Calculated properties

PBEsol ΔSCF on r2SCAN+rVV10 geometries run on a-SiO₂ (4.1 OH/nm²), surface O atom (bonded to Si, and to Si of the adsorbate; 0.4 Å below the adsorbate-free surface's top heavy atom) beside the adsorbed product of the step O-Si(nPr)Cl2* + H2O → O-Si(nPr)Cl(OH)* + HCl (earlier: Si(nPr)Cl3 binds at O-H and loses Cl as HCl), coverage 0.69 per nm² (remark: its lab check passed, but had no case like this; one small patch, and a learned potential made the glass; the surface is metastable, as it has a lower form; the product may have lower forms) finished: O 1s XPS binding energy referred to the vacuum level of the surface before adsorption and calibrated to a single measured peak = 538.05 eV, O 1s relative binding energy (substrate line set to zero) = -0.11 eV
HSE06 ΔSCF on r2SCAN+rVV10 geometries run on bare α-Al2O3(0001), surface O atom (bonded to 2 Al, and to Si of the adsorbate; 0.2 Å above the adsorbate-free surface's top heavy atom) beside intact adsorbed SiH2I2, coverage 0.73 per nm² (remark: its lab check passed, but had no case like this; at best metastable, as a reacted form is lower) finished: O 1s XPS binding energy referred to the vacuum level of the surface before adsorption and calibrated to a single measured peak = 537.20 eV, O 1s relative binding energy (substrate line set to zero) = 1.96 eV
r2SCAN ΔSCF on r2SCAN+rVV10 geometries run on amorphous HfO2 with 6.7 OH per nm², surface O atom (bonded to 2 Hf, and to Hf of the adsorbate; 0.9 Å below the adsorbate-free surface's top heavy atom) beside reacted HfCp(NMe2)3 (split into C9H17HfN2 (on O) and C2H7N (with H from the slab, with no bond to the surface)), coverage 0.84 per nm² (remark: its lab check passed, but had no case like this; one small patch, and a learned potential made the glass; other products may be lower) finished: O 1s XPS binding energy referred to the vacuum level of the surface before adsorption and calibrated to a single measured peak = 534.28 eV, O 1s relative binding energy (substrate line set to zero) = -0.07 eV, initial-state contribution to the substrate-referenced oxygen 1s binding-energy shift = -0.09 eV, final-state (screening) contribution to the O 1s binding energy shift from the substrate line = 0.02 eV